Computed values

Hole-type charge carriers in Cd₄S₂SeTe [I-42m] was studied in r2SCAN with spin–orbit coupling (remark: The undoped crystal's own electrons and holes change the coefficient by 10 μV/K or more up to 10¹⁸ per cm³ at 900 K, and the second set's often at heavier doping and lower temperature too. Those values hang on the gap, and on giving electrons and holes the same relaxation time. r2SCAN usually makes a gap too narrow. HSE06 gives these bands a gap of 1.44 eV), where its maximum PF/τ at room temperature with a Seebeck coefficient of at least 100 μV/K in magnitude equals 7.2 ×10¹⁰ W/(m K² s).
Within r2SCAN and PBEsol, Gd₂O₂Te [I4/mmm] is found to have a low-frequency dielectric constant of 24.1.
BBaBiO₄ [P2₁/m] (T = 600 K) was studied in DFT-r2SCAN, where its third-order force as a percentage of the second-order force for classical thermal displacements equals 19, its percent of heat-carrying phonon scattering due to four-phonon processes equals 26 and its percent of lattice heat conduction due to interband phonon tunneling equals 26.
Within r2SCAN with spin–orbit coupling, hole-type charge carriers in AsGa₄P₃ [P-43m] is found to have a maximum PF/τ at room temperature with a Seebeck coefficient of at least 100 μV/K in magnitude of 11 ×10¹⁰ W/(m K² s).
H₇IrK₂ [C2/c] was studied in DFT-r2SCAN, where its average volume per atom equals 13.6 Å³ per atom.
HoAuSn [F-43m] was studied in DFT-HSE06, where its high-frequency relative permittivity equals 18.3, its RI equals 4.27, its refractive index anisotropy (Δn) equals 0.000, its electronic zero-frequency reflectivity R(0) equals 0.385 and its electronic polarizability α_e equals 15.0 Å³ per formula unit.
Within DFT-HSE06, C₂H₂O₄Pb [P2₁2₁2₁] is found to have a high-frequency relative permittivity of 3.23, a RI of 1.80, a refractive index anisotropy (Δn) of 0.064, an electronic zero-frequency reflectivity R(0) of 0.081 and an electronic polarizability α_e of 10.5 Å³ per formula unit.
Within DFT-r2SCAN, half-Heusler PtSnZr is found to have a maximum thickness-shear electromechanical coupling coefficient k² of 0.0 %, a maximum clamped-film piezoelectric constant e_31,f of 0.02 C/m2 and a maximum energy harvesting figure of merit of 0 GPa.